First-principles data

DFT-PBEsol predicts that strontium digallide (SrGa2) in P6/mmm, no. 191 has an elastic stiffness coefficient c13 of 20.95 GPa, an elastic stiffness coefficient c33 of 67.91 GPa, an elastic stiffness coefficient c44 of 28.95 GPa, an isotropic Poisson ratio (VRH) of 0.207, a vL (polycrystal) of 4.299 km s⁻¹ and a shear sound speed (polycrystalline) of 2.613 km s⁻¹.